DFT results

Task: estimate the r²SCAN+D4 result for AlInO2 (aluminum indium oxide) (I4mm) (-1% [110] uniaxial strain).
Answer: lowest optical phonon at the zone centre (negative if imaginary) 207.0 cm⁻¹, mean electronic relative permittivity 4.475 and long-wavelength refractive index (mean over directions) 2.115

Q: What does DFT (PBEsol) give for Sr2Ag2PAs (P-6m2) (under 4 GPa pressure)?
A: The volume is 22 Å³ per atom.

Task: estimate the DFT (PBEsol) result for Zr2S (zirconium sulfide) (P6_3/mmc) (-1.5% [0001] uniaxial strain) (remark: without LO-TO splitting).
Answer: top optical phonon 338 cm⁻¹

Q: What does HISS give for MgSnHg2S4 (magnesium tin mercury sulfide) (I-42m)?
A: The calculated band gap is 1.4 eV.

Q: What does DFT (PBEsol) give for ZnHgSn2O6 (zinc mercury tin oxide) (R3)?
A: The energy of formation is -1.4 eV per atom.

Task: estimate the rev-vdW-DF2 result for K2Bi2O2SSe (P4mm).
Answer: mean electron mass 0.24 electron masses

Task: estimate the r²SCAN+SOC result for CaZrGeO5 (C2/c).
Answer: volume 13 Å³ per atom

Task: estimate the DFT (PBEsol) result for CaBr2 (calcium bromide) (Fm-3m).
Answer: mean electronic relative permittivity 3.722, long-wavelength refractive index (mean over directions) 1.929 and birefringence (extraordinary less ordinary index) 0.000